DFT results

* amorphous InGaZnO4, O atom (bonded to 1 In, 1 Ga and 1 Zn; 3.16 Å from the defect) at an O vacancy holding one H (charge -1; as H on metal; the missing O was bonded to 2 In and 2 Zn; nearest metals In at 2.0 Å, Zn at 2.0 Å, In at 2.5 Å, Zn at 2.8 Å and Ga at 3.6 Å): r2SCAN meta-GGA (remark: not checked against measurements; a learned potential made the glass; it may ionize in a larger cell; metals trap two of the electrons, and in HSE06 such forms are almost never as stable as charge +1; without the cell's charged background, about 0.2 eV higher per unit of positive charge; with the core hole its sign may differ) O 1s binding energy shift in the initial-state approximation, relative to the O mean in the pristine film -0.24 eV, defect-induced initial-state shift in the O 1s binding energy of the same atom 0.09 eV